We ran DFT (PBEsol) on 4H-ZnS (P63mc) and found that its calculated band gap Eg is 2.12 eV. Experiment gives ZnS (P63mc) a band gap of 3.85 eV (4H). We ran HSE06+D3(BJ)-ATM+SOC on zinc-blende AlSb and found that its calculated band gap Eg is 1.58 eV. As measured, it has a band gap of 1.6 eV (sphalerite, 298 K).